Simulation summary

| Compound | Space group | Theory | Result |
|---|---|---|---|
| Y(NO3)3 | P21/c | r2SCAN+rVV10 | electron mass within layers 2.9 m_e; electron density of states mass 3.5 m_e; effective density of conduction states at 300 K 1.7e+20 per cm³; distance to the next conduction band 0.06 eV; hole mass 13 m_e; hole mass within layers 10 m_e |
| UO2Br | Cmcm | r2SCAN+rVV10 | electron mass within layers 16 m_e; electron density of states mass 15 m_e; effective density of conduction states at 300 K 1.4e+21 per cm³; distance to the next conduction band of its spin 0.13 eV; hole density of states mass 24 m_e; effective density of valence states at 300 K 2.9e+21 per cm³ |
| orpiment (arsenic(III) sulfide) | - | r2SCAN+rVV10 | electron mass within layers 1.6 m_e; electron density of states mass 3.6 m_e; effective density of conduction states at 300 K 1.7e+20 per cm³; distance to the next conduction band 0.00 eV; hole mass 1.1 m_e; hole mass within layers 1.0 m_e |
| C8H6O5Zn | Pca21 | r2SCAN+rVV10 | electron mass within layers 4.1 m_e; electron density of states mass 3.5 m_e; effective density of conduction states at 300 K 1.7e+20 per cm³; distance to the next conduction band 0.00 eV; hole mass 6.4 m_e; hole mass within layers 4.8 m_e |
| KTaOBr₄ | C2 | r2SCAN+rVV10 | electron mass within layers 1.2 m_e; electron density of states mass 4.3 m_e; effective density of conduction states at 300 K 2.2e+20 per cm³; distance to the next conduction band 0.35 eV; hole mass 1.9 m_e; hole mass within layers 1.4 m_e |
| BAsO₃ | P2₁/c | r2SCAN+rVV10 | electron mass within layers 1.3 m_e; electron density of states mass 1.2 m_e; effective density of conduction states at 300 K 3.3e+19 per cm³; distance to the next conduction band 0.82 eV; hole mass 3.7 m_e; hole mass within layers 2.9 m_e |
| chromium tritelluride (CrTe₃) | P2₁/c | r2SCAN+rVV10 | electron mass within layers 0.57 m_e; electron density of states mass 2.0 m_e; effective density of conduction states at 300 K 7.3e+19 per cm³; distance to the next conduction band of its spin 0.00 eV; hole mass 0.98 m_e; hole mass within layers 1.1 m_e |
| Fe(OH)Cl | P2₁/c | r2SCAN+U+rVV10 | electron mass within layers 18 m_e; electron density of states mass 16 m_e; effective density of conduction states at 300 K 1.6e+21 per cm³; distance to the next conduction band of its spin 0.00 eV; hole mass 41 m_e; hole mass within layers 31 m_e |
| Zn₂RuCl₈ | P1̄ | r2SCAN+rVV10 | electron mass within layers 7.1 m_e; electron density of states mass 9.2 m_e; effective density of conduction states at 300 K 7e+20 per cm³; distance to the next conduction band of its spin 0.17 eV; hole mass 3.9 m_e; hole mass within layers 2.6 m_e |
| alpha-zirconium diiodide | - | r2SCAN+rVV10 | electron mass within layers 0.72 m_e; electron density of states mass 3.1 m_e; effective density of conduction states at 300 K 1.4e+20 per cm³; distance to the next conduction band 0.04 eV; hole mass 0.89 m_e; hole mass within layers 0.90 m_e |
| AlIrCl₆ | C2 | r2SCAN+rVV10 | electron mass within layers 5.2 m_e; electron density of states mass 11 m_e; effective density of conduction states at 300 K 8.5e+20 per cm³; distance to the next conduction band 0.06 eV; hole mass 2.8 m_e; hole mass within layers 2.8 m_e |
| FrH4I3 | C2/m | r2SCAN+rVV10 | electron mass within layers 1.9 m_e; electron density of states mass 3.0 m_e; effective density of conduction states at 300 K 1.3e+20 per cm³; distance to the next conduction band 2.45 eV; hole mass 1.5 m_e; hole mass within layers 2.6 m_e |